Q: What does r²SCAN+rVV10 give for BiLa3N [Pm-3m] (remark: metallic, and in good metals electrons carry most of the heat)?
A: The bulk modulus divided by modulus of rigidity is 1.84, the longitudinal acoustic velocity is 4.07 km/s, the transverse wave speed c_T is 2.29 km/s, the mean sound velocity v_m is 2.55 km/s, the Debye temp. is 254 K and the minimal lattice thermal conductivity (k_min) is 0.54 W m-1 K-1.

Q: What does r²SCAN+U+rVV10 give for FeCaTl2Cl6 [P21/c]?
A: The occupied Cl 3p band center relative to the valence band maximum is -2.37 eV.